Simulation summary

Formula, Symmetry, System, Theory, Remark, Result
Mg1 Mo1 Ti2, "P4/mmm, tetragonal", -, DFT-HSE06, -, formation energy -0.01 eV/atom
MgAg2SnSe4, P-42m, +3% uniaxial strain along [001], PET-MAD-S 1.6 (machine-learned potential), without LO-TO splitting, highest phonon wavenumber at q = 0 (without LO–TO splitting) 297 cm⁻¹